First-principles data

When CoFe2O4 (Fd-3m) is measured, the saturation moment per atom is 0.529 μB (spinel). We ran r2SCAN on spinel CoFe2O4 in Fd-3m and found that its magnetic moment per atom is 1.86 μB per atom.